DFT results

r2SCAN run on MoPt₉Zn₂ (P4/mmm) finished: EFG Vzz (Mo) = 1.22 ×10²¹ V/m², asymmetry parameter of the electric field gradient at Mo = 0.00, magnitude of CQ(Mo) = 0.646 MHz, highest-frequency Mo NQR line = 0.194 MHz, EFG Vzz (Zn) = 0.44 ×10²¹ V/m², asymmetry parameter of the electric field gradient at Zn = 0.00
r2SCAN run on Ca₂LaAl₉ (R-3m) finished: EFG Vzz (Ca) = -0.15 ×10²¹ V/m², asymmetry parameter of the electric field gradient at Ca = 0.00, magnitude of CQ(Ca) = 0.146 MHz, highest-frequency Ca NQR line = 0.031 MHz, EFG Vzz (La) = 3.02 ×10²¹ V/m², asymmetry parameter of the electric field gradient at La = 0.00
r²SCAN+U run on Zn₂MnO₃ (Cc) finished: EFG Vzz (Mn) = 0.66 ×10²¹ V/m², asymmetry parameter of the electric field gradient at Mn = 0.64, magnitude of CQ(Mn) = 5.30 MHz, highest-frequency Mn NQR line = 1.49 MHz
r2SCAN run on CoRhGa₂ (P4/mmm) finished: EFG Vzz (Co) = 1.19 ×10²¹ V/m², asymmetry parameter of the electric field gradient at Co = 0.71, magnitude of CQ(Co) = 12.1 MHz, highest-frequency Co NQR line = 2.45 MHz, EFG Vzz (Rh) = -1.88 ×10²¹ V/m², asymmetry parameter of the electric field gradient at Rh = 0.81